Calculated properties

O interstitial in amorphous In-Ga-Zn-O (In:Ga:Zn = 2:1:1), site hosting a peroxide anion at net defect charge 0, cation–O distances 2.05 Å (Ga), 2.49 and 2.60 Å (both In) for one atom, 2.15 and 2.21 Å (both In) for the other / r²SCAN (remark: a learned potential made the glass; not checked against measurements, and a related check on crystals missed; a single hole may be bound too weakly; one site in one model; includes a lasting rearrangement of the glass; a lower form of another sort isn't counted) / acceptor level (−/0) below Ec 0.17 eV / acceptor level (−/0) above Ev 1.07 eV
F on O's site in amorphous Ga-Zn oxide (Ga:Zn = 2:1), at an O site originally bonded to Ga at 1.83 Å, Ga at 1.84 Å, Zn at 2.02 Å / HSE06 (relaxed in HSE06) (remark: a learned potential made the glass; not checked against measurements; one site in one model) / transition level (−/+) below Ec -0.55 eV
interstitial O in amorphous In-Ga oxide (In:Ga = 1:1), at a site where it rests at charge 0 as a peroxide ion, with O bonded to Ga at 1.89 Å, In at 2.21 Å, and O bonded to In at 2.15 Å, Ga at 2.27 Å, In at 2.37 Å / HISS (remark: a learned potential made the glass; not checked against measurements, and a related check on crystals missed; a single hole may be bound too weakly; one site in one model) / acceptor level (−/0) below Ec 1.53 eV / double acceptor level (2−/−) below Ec 1.71 eV / acceptor level (−/0) above Ev 2.02 eV / double acceptor level (2−/−) above Ev 1.83 eV
an O vacancy in amorphous In-Zn oxide (In:Zn = 1:3), mean over 11 sites with 1 In + 3 Zn around the O site / HSE (remark: a learned potential made the glass; not checked against measurements; the RPA puts such levels lower in energy; leaves out sites that trap nothing; some of its traps are shallow in r2SCAN, and may ionise in a larger cell) / transition level (0/2+) below Ec -0.52 eV
N_O in amorphous In-Zn oxide (In:Zn = 1:5), average over 3 sites with 2 In and 2 Zn in the first shell of the replaced oxygen / HSE (remark: a learned potential made the glass; not checked against measurements, and a related check on crystals missed; a single hole may be bound too weakly) / donor level (0/+) below Ec 0.43 eV
H interstitial in amorphous In-Sn-Zn-O (In:Sn:Zn = 1:1:1), 150-atom model no. 6 / r²SCAN (remark: a learned potential made the glass; not checked against measurements; the RPA puts such levels lower in energy) / charge transition level ε(+1/-1) below the CBM using the lowest-energy site of each charge state (-1 state restricted to the hydride) -1.44 eV
interstitially incorporated H in amorphous In–Ga–Sn–Zn–O (atomic ratio In:Ga:Sn:Zn = 2:1:1:2), 145-atom model no. 4 / HISS (remark: a learned potential made the glass; not checked against measurements) / charge transition level ε(+1/-1) below the CBM using the lowest-energy site of each charge state (-1 state restricted to the hydride) -0.64 eV / energy of the conduction band minimum relative to the (+1/-1) transition level, between each charge state's most favourable site -0.39 eV
Nb on N's site in free-standing monolayer h-BN / dielectric-dependent range-separated hybrid r2SCAN (remark: the same atoms are lower as another defect; the conduction band edge is a weakly bound state; such values missed their lab check) / donor level (0/+) below Ec 4.75 eV / acceptor level (−/0) below Ec 2.11 eV
chlorine incorporated in place of oxygen in an amorphous oxide of In, Ga and Zn in the atomic ratio 3:1:1, averaged over sites / HSE06 (relaxed in HSE06) (remark: a learned potential made the glass; not checked against measurements; some sites trap no further electrons; some of its traps are shallow in r2SCAN, and may ionise in a larger cell) / transition level (−/+) below Ec -1.09 eV
fluorine incorporated in place of oxygen in an amorphous oxide of In, Ga and Zn in the atomic ratio 2:3:1, O site, d(O–Ga) = 1.86, 2.06 Å and d(O–In) = 2.20, 2.23 Å in the pristine structure / HSE (remark: a learned potential made the glass; not checked against measurements; one site in one model; one of its charges may have a lower form; includes a lasting rearrangement of the glass) / transition level (−/+) below Ec -0.47 eV
H interstitial in amorphous In-Al-Zn-O (In:Al:Zn = 3:1:2), 154-atom model no. 5 / HISS (remark: a learned potential made the glass; not checked against measurements) / charge transition level ε(+1/-1) below the CBM using the lowest-energy site of each charge state (-1 state restricted to the hydride) -0.55 eV / energy of the conduction band minimum relative to the (+1/-1) transition level, between each charge state's most favourable site -0.30 eV
chlorine incorporated in place of oxygen in an amorphous oxide of In, Ga and Zn in the atomic ratio 1:4:1, averaged over sites / HSE (remark: a learned potential made the glass; not checked against measurements; some of its traps are shallow in r2SCAN, and may ionise in a larger cell) / transition level (−/+) below Ec -0.48 eV
Cl_O in amorphous In-Ga oxide (In:Ga = 3:1), on a fourfold-coordinated O site with In neighbors at 2.15, 2.16, 2.17 and 2.21 Å in the defect-free host / HSE (remark: a learned potential made the glass; not checked against measurements; one site in one model; one of its charges may have a lower form; includes a lasting rearrangement of the glass; in a larger cell the conduction band may take its electrons) / transition level (−/+) below Ec -1.15 eV
N_O in amorphous Ga-Zn oxide (Ga:Zn = 1:2), O site with d(O–Ga) = 1.77 Å and d(O–Zn) = 1.90, 1.96 Å in the defect-free cell / HSE (remark: a learned potential made the glass; not checked against measurements, and a related check on crystals missed; a single hole may be bound too weakly; one site in one model) / donor level (0/+) below Ec 0.91 eV / acceptor level (−/0) below Ec 0.79 eV / donor level (0/+) above Ev 1.86 eV / acceptor level (−/0) above Ev 1.98 eV
two H at a single O vacancy site in amorphous In Ga oxide with In and Ga in the atomic ratio 1:5, averaged over sites / DD-PBE0 (remark: a learned potential made the glass; not checked against measurements) / (+2/0) charge transition level below the conduction band minimum, after any downhill hop in each charge state 0.44 eV
interstitial H in amorphous In-Hf-Zn oxide (In:Hf:Zn = 3:1:2), 145-atom sample no. 1 / HSE06 (relaxed in HSE06) (remark: a learned potential made the glass; not checked against measurements; the RPA puts such levels lower in energy) / charge transition level ε(+1/-1) below the CBM using the lowest-energy site of each charge state (-1 state restricted to the hydride) -0.42 eV / energy of the conduction band minimum relative to the (+1/-1) transition level, between each charge state's most favourable site -0.03 eV
B-Nb2O5 in C2/c, Ru on Nb's site / HSE (remark: less sure for a partly filled d or f shell; the host's gap is unsure) / triple acceptor level (3−/2−) below Ec 0.47 eV
amorphous indium magnesium oxide (In:Mg = 5:1 in atomic ratio) with interstitial hydrogen, averaged over sites / HISS (remark: a learned potential made the glass; not checked against measurements; some of its traps are shallow in r2SCAN, and may ionise in a larger cell) / transition level (−/+) below Ec -0.77 eV / (+1/-1) charge transition level below the conduction band minimum, after any downhill hop in each charge state -0.76 eV
N_O in amorphous Ga-Zn oxide (Ga:Zn = 1:1), O site, originally CN = 3 with r(O–Ga) = 1.86, 1.87 Å and r(O–Zn) = 1.93 Å / HSE (remark: a learned potential made the glass; not checked against measurements, and a related check on crystals missed; the RPA puts such levels lower in energy; one site in one model) / transition level (−/+) below Ec 1.69 eV
interstitial H in amorphous In-Sn oxide (In:Sn = 9:1), mean over samples / HSE06 (relaxed in HSE06) (remark: a learned potential made the glass; not checked against measurements; the RPA puts such levels lower in energy) / charge transition level ε(+1/-1) below the CBM using the lowest-energy site of each charge state (-1 state restricted to the hydride) -1.43 eV
amorphous indium gallium oxide (In:Ga = 2:1 in atomic ratio) with interstitial oxygen, site hosting a peroxide anion at net defect charge 0, cation–O distances 1.92 Å (Ga) and 2.18 Å (In) for one atom, 2.15 and 2.26 Å (both In) for the other / HSE (remark: a learned potential made the glass; not checked against measurements, and a related check on crystals missed; the RPA puts such levels lower in energy; one site in one model) / transition level (2−/0) below Ec 0.80 eV
tetragonal lead(II) titanate in P4mm, Y replacing Pb / HSE (remark: the host's gap is unsure; this method missed its lab check) / donor level (0/+) below Ec 0.27 eV
distorted-rutile niobium(IV) oxide in I41/a, H replacing O, 16f position, CN = 3 (Nb), average neighbour distance 2.04 Å / DD-RSH-CAM (remark: a lower state may be missing; may be too shallow; a charge may not be stable; this method missed its lab check) / acceptor level (−/0) below Ec 0.19 eV
N_O in amorphous In-Zn oxide (In:Zn = 1:2), original local environment of the O site: 2 Zn at 2.00 and 2.09 Å, 2 In at 2.08 and 2.09 Å / HSE (remark: a learned potential made the glass; not checked against measurements, and a related check on crystals missed; the RPA puts such levels lower in energy; one site in one model; may include the glass's own relaxation; a lower form of another sort isn't counted) / transition level (−/+) below Ec 0.14 eV
O interstitial in amorphous In-Ga-Zn-O (In:Ga:Zn = 2:1:2), at a site where it rests at charge 0 as a peroxide ion, with O bonded to Zn at 1.99 Å, Zn at 2.05 Å, and O bonded to Ga at 2.10 Å, In at 2.24 Å, Zn at 2.25 Å / r²SCAN (remark: a learned potential made the glass; not checked against measurements, and a related check on crystals missed; the RPA puts such levels lower in energy; one site in one model) / transition level (2−/0) below Ec 0.65 eV
interstitial H in amorphous In2O3 (in cells of 150 atoms), averaged over sites / HSE (remark: a learned potential made the glass; not checked against measurements; the RPA puts such levels lower in energy) / energy below the CB edge at which the +1 and -1 charge states have equal formation energies (only the hydride counted for -1) -1.56 eV
Cl_O in a-Ga2O3, at an O site with original Ga–O bond lengths of 1.79, 1.86 and 1.98 Å / HISS (remark: a learned potential made the glass; not checked against measurements; one site in one model; one of its charges may have a lower form; the ion has left its site, so it's more like an interstitial near a neutral vacancy; includes a lasting rearrangement of the glass) / transition level (−/+) below Ec 0.53 eV
self-trapped holes (a peroxide at charge +2) in amorphous InGaZnO4 of low density (5.53 g/cm³), on atoms within a few Å of an O site at the top of the valence band, originally bonded to Ga at 1.95 Å, Zn at 1.97 Å, Zn at 2.04 Å, Zn at 2.08 Å / r²SCAN (remark: a learned potential made the glass; not checked against measurements, and a related check on crystals missed; a single hole may be bound too weakly; one site in one model; includes a lasting rearrangement of the glass; a lower form of another sort isn't counted) / double donor level (+/2+) below Ec 0.51 eV / double donor level (+/2+) above Ev 0.76 eV
interstitial H in amorphous In-Ti oxide (In:Ti = 5:1), mean over sites / DD-PBE0 (remark: a learned potential made the glass; not checked against measurements; single trapped electrons weren't searched, and may be lower in hybrids) / energy below the CB edge at which the +1 and -1 charge states have equal formation energies (only the hydride counted for -1) -0.63 eV
H interstitial in amorphous In-Sn-Zn-O (In:Sn:Zn = 3:1:2), 145-atom model no. 6 / DD-PBE0 (remark: a learned potential made the glass; not checked against measurements) / charge transition level ε(+1/-1) below the CBM using the lowest-energy site of each charge state (-1 state restricted to the hydride) -0.85 eV / energy of the conduction band minimum relative to the (+1/-1) transition level, between each charge state's most favourable site -0.59 eV
2H-tungsten(IV) selenide, Ta at an interstitial site / HSE (remark: a lower state may be missing; spin-orbit coupling matters here, and is left out; less sure for a partly filled d or f shell; a charge may not be stable; this method missed its lab check) / transition level (2−/0) below Ec 0.15 eV
amorphous indium hafnium oxide (In:Hf = 5:1 in atomic ratio) with interstitial hydrogen, 155-atom model no. 4 / HISS (remark: a learned potential made the glass; not checked against measurements) / charge transition level ε(+1/-1) below the CBM using the lowest-energy site of each charge state (-1 state restricted to the hydride) -0.61 eV / energy of the conduction band minimum relative to the (+1/-1) transition level, between each charge state's most favourable site 0.01 eV